Task: estimate the RPBE result for a lone Ta atom adsorbed on Cu(100) with both in-plane lattice constants expanded by 1.5% (remark: not checked against measurements; functionals disagree on its spin).
Answer: hopping diffusion barrier in the easiest direction 0.695 eV and barrier for exchange with a surface atom 0.243 eV

Q: What does r2SCAN+rVV10 in VASP give for a single Sb atom adsorbed on graphene (remark: this method missed its lab check on barriers; a barrier under about 0.01 eV isn't resolved)?
A: The hopping diffusion barrier in the easiest direction is 0.000 eV.

Task: estimate the r2SCAN+rVV10 result for an isolated Fe adatom on Ta(110) (remark: this method missed its lab check on barriers; functionals disagree on its spin).
Answer: hopping diffusion barrier in the easiest direction 0.419 eV

Task: estimate the RPBE result for an isolated S adatom on Ag(100) (remark: the same calculation in r2SCAN+rVV10 missed its lab check on barriers).
Answer: hopping diffusion barrier in the easiest direction 0.708 eV

Q: What does RPBE give for an isolated H adatom on Mo(211) (remark: the same calculation in r2SCAN+rVV10 missed its lab check on barriers)?
A: The hopping diffusion barrier in the easiest direction is 0.383 eV and the hopping diffusion barrier in the second easiest direction is 0.481 eV.

Task: estimate the r2SCAN+rVV10 result for a single W adatom on Ru(0001) with Zn in a quarter of its top layer (remark: not checked against measurements; the slab's magnetism may be an artefact; the added element's arrangement is assumed).
Answer: hopping diffusion barrier in the easiest direction 1.801 eV

Q: What does HSE06//r2SCAN+rVV10 give for a single Fe adatom on Si(100)-(2×1):Cl (1 Cl per Si dimer atom) (remark: the same calculation in r2SCAN+rVV10 missed its lab check on barriers; the adatom is metastable, as it's lower once it enters or rearranges the surface; it may sink or react before it hops; it lies within the top layers, so is no ordinary adatom; may depend on the cell and k-mesh)?
A: The hopping diffusion barrier in the easiest direction is 0.170 eV and the hopping diffusion barrier in the second easiest direction is 0.170 eV.

Task: estimate the r2SCAN+rVV10 result for an isolated Au adatom on Pt(100) (remark: this method missed its lab check on barriers).
Answer: hopping diffusion barrier in the easiest direction 0.666 eV and barrier for exchange with a surface atom 0.603 eV

Task: estimate the rev-vdW-DF2 result for an Au adatom on bare RuAl(110) (remark: the same calculation in r2SCAN+rVV10 missed its lab check on barriers).
Answer: hopping diffusion barrier in the easiest direction 0.229 eV

Task: estimate the RPBE result for an isolated Co adatom on Fe(100) (remark: the same calculation in r2SCAN+rVV10 missed its lab check on barriers).
Answer: hopping diffusion barrier in the easiest direction 1.080 eV and barrier for exchange with a surface atom 1.002 eV

Q: What does DFT (PBEsol) give for Sn/1T-HfS2 monolayer (single adatom) (remark: the same calculation in r2SCAN+rVV10 missed its lab check on barriers)?
A: The hopping diffusion barrier in the easiest direction is 0.446 eV.

Q: What does r2SCAN+rVV10 give for an isolated Re adatom on Rh(111) (remark: this method missed its lab check on barriers; the slab's magnetism may be an artefact)?
A: The hopping diffusion barrier in the easiest direction is 0.468 eV.